Computed values

When the (100) surface of CrPd8 [I4/mmm] (4.1 Å film) is calculated with DFT-r2SCAN (remark: not the ground state), the net magnetic moment μ is 0.4 μ_B/atom.
When the monoclinic CoMnS3(010) surface [P2_1/m, no. 11] (t_film = 6.5 Å) is calculated with DFT-r2SCAN, the net magnetic moment μ is 1.0 μ_B/atom.
We ran BEEF-vdW on the tetragonal plutonium ditelluride(101) surface [P4/nmm, no. 129] (t_film = 7.8 Å) and found that its net magnetic moment μ is 1.7 μ_B/atom.
When HfVS2Se2 [C2/m] is calculated with r²SCAN+D3(BJ), the net magnetic moment μ is 0.2 μ_B/atom.
When L21 CeCu2In is calculated with DFT-HSE06, the net magnetic moment μ is 0.3 μ_B/atom.
We ran DFT-PBEsol on the tetragonal Sr2CoPtO6(100) surface [I4/m, no. 87] (t_film = 7.9 Å) and found that its net magnetic moment μ is 0.3 μ_B/atom.
We ran DFT-r2SCAN on the tetragonal Sc4FeGa3(110) surface [P4/mmm, no. 123] (t_film = 6.8 Å) and found that its net magnetic moment μ is 0.1 μ_B/atom.
When Mg2FeGa3 [P63/mmc] is calculated with HSE03, the net magnetic moment μ is 0.4 μ_B/atom.
When the tetragonal CeCoGe3(100) surface [I4mm, no. 107] (t_film = 8.5 Å) is calculated with optPBE-vdW, the net magnetic moment μ is 0.0 μ_B/atom.
When the tetragonal Fe3Co2Ni(110) surface [P4mm, no. 99] (t_film = 6.9 Å) is calculated with DFT-r2SCAN, the net magnetic moment μ is 2.1 μ_B/atom.
When the (010) surface of Fe4Ni5 [Immm] (8.8 Å film) is calculated with DFT-r2SCAN (remark: doubtful: a label or description may not fit the structure that was computed), the net magnetic moment μ is 1.7 μ_B/atom.
We ran DFT-HSE06 on the (11-20) surface of Cs2NaMnH6 [P-3m1] (12.4 Å film) and found that its net magnetic moment μ is 0.2 μ_B/atom.